First-principles data

We ran transition-state theory on r2SCAN+rVV10 on the reaction [C4H4N]* + Hf(NMe2)4 → NMe2* + [C4H4N]Hf(NMe2)3 (Hf(NMe2)4 = tetrakis(dimethylamido)hafnium) at a full inhibitor layer of pyrrole (bound by pyrrole + OH* → C4H4N* + H2O; 3.3 per nm²), less one molecule per cell, on non-crystalline HfO2 with 6.7 surface OH groups per square nanometer (lateral cell area 1.19 nm², under 10 Pa of gas) (remark: not checked against measurements; from a constrained structure, not a true saddle; one patch of a glass that a learned potential made; the products lie above the transition state; with estimated vibrations) and found that its log10 of the prefactor of the reaction from the adsorbed state in s⁻¹ at 250 °C is 8.9 and its lg(k/s⁻¹) for the reaction starting from the adsorbed state, 250 °C is 2.2.
When the reaction HfCp2Me2 → Hf(C5H5)2Me* + Me* (HfCp2Me2 = bis(cyclopentadienyl)dimethylhafnium) on clean (0001) facet of Co (lateral cell area 0.84 nm², under 10 Pa of gas) is calculated with transition-state theory on r2SCAN+rVV10 (remark: this method missed its lab check on sticking probabilities; an approximate top, which may be no true saddle; crowded by its periodic images; with estimated vibrations), the log10 of the prefactor of the reaction from the adsorbed state in s⁻¹ at 250 °C is 12.3 and the lg(k/s⁻¹) for the reaction starting from the adsorbed state, 250 °C is 11.4.
We ran transition-state theory on r2SCAN+rVV10 on the reaction [C6H6N]* + Mo(MeCp)(CO)2(NO) → [C6H6N]Mo(MeCp)(CO)(NO)* + CO (Mo(MeCp)(CO)2(NO) = dicarbonyl(methylcyclopentadienyl)(nitrosyl)molybdenum) at a full inhibitor layer of aniline (bound by aniline → C6H6N* + ½ H2; 4.5 per nm²), less one molecule per cell, on clean (100) surface of TiN (lateral cell area 1.78 nm², under 10 Pa of gas) (remark: not checked against measurements; from a constrained structure, not a true saddle; its electronic state is in doubt; with estimated vibrations) and found that its log10 of the prefactor of the reaction from the adsorbed state in s⁻¹ at 250 °C is 10.5 and its lg(k/s⁻¹) for the reaction starting from the adsorbed state, 250 °C is -3.4.
We ran transition-state theory on r2SCAN+rVV10 on the reaction CoCp(CO)2 → Co(C5H5)(CO)* + CO* (CoCp(CO)2 = dicarbonyl(cyclopentadienyl)cobalt) at a full inhibitor layer of acetic acid (bound by AcOH → C2H3O2* + ½ H2; 7.6 per nm²) on clean (0001) facet of Ru (lateral cell area 1.57 nm², under 10 Pa of gas) (remark: not checked against measurements; from a constrained structure, not a true saddle; its electronic state is in doubt; the inhibitors move aside, over an unknown barrier; with estimated vibrations) and found that its log10 of the prefactor of the reaction from the adsorbed state in s⁻¹ at 250 °C is 11.6 and its lg(k/s⁻¹) for the reaction starting from the adsorbed state, 250 °C is -49.6.